α-quartz GeO<sub>2</sub> (P3<sub>1</sub>21), (0001) surface plane, 9.6 Å film
functional: MACE-MPA-0 (machine-learned potential)
specific surface energy: 0.49 J/m²

WPb2 (P6222), (0001) surface, 5.1 Å film
functional: PET-OMAD-S (machine-learned potential)
specific surface energy: 0.57 J/m²